{"compound": "cubic Hf4C3N", "space_group": "No. 221", "system": "neutral hafnium vacancy (VHf) (next to 4 C and 2 N), 32-atom host supercell, chemical potentials taken from the elemental phases", "method": "DFT-PBEsol", "formation energy [eV]": 7.38}
{"compound": "monoclinic Sn3SiO8", "space_group": "No. 12", "system": "neutral oxygen vacancy (VO) (next to 1 Si), 36-atom host supercell, chemical potentials taken from the elemental phases", "method": "DFT-PBEsol", "remark": "doubtful: it includes the strain energy of another functional's geometry", "formation energy [eV]": 3.69}
{"compound": "tetragonal Hg2TeSe", "space_group": "No. 115", "system": "neutral hydrogen interstitial (H_{i}), 32-atom host supercell, chemical potentials taken from the elemental phases", "method": "PET-OMAD-S (machine-learned potential)", "formation energy [eV]": 0.29}
{"compound": "TaWMoP3", "space_group": "P3m1", "system": "neutral W-on-Ta antisite, 24-atom cell, from the pure elements", "method": "DFT-r2SCAN", "formation energy [eV]": 1.06}
{"compound": "Hg2STe", "space_group": "P-4m2", "system": "neutral Hg-on-Te antisite, under -0.5% of biaxial strain in the (001) plane, 32-atom cell, from the pure elements", "method": "DFT-PBE", "formation energy [eV]": 1.01}
{"compound": "NbSe2 (niobium diselenide)", "system": "neutral niobium-on-selenium antisite (NbSe) in a sheet, supercell of 36 atoms, under selenium-rich conditions", "method": "DFT-PBE", "remark": "doubtful: it includes the strain energy of another functional's geometry", "formation energy [eV]": 5.07}
{"compound": "triclinic Sb4SSe3Te2", "space_group": "No. 1", "system": "neutral tellurium-on-selenium antisite (TeSe) (site 1 of 3), 30-atom host supercell, chemical potentials taken from the elemental phases", "method": "rev-vdW-DF2", "formation energy [eV]": 0.30}
{"compound": "monoclinic Sn2Si3Ge5", "space_group": "No. 8", "system": "neutral germanium vacancy (VGe) (site 2 of 3), 30-atom host supercell, chemical potentials taken from the elemental phases", "method": "PET-MAD-S 1.6 (machine-learned potential)", "formation energy [eV]": 2.22}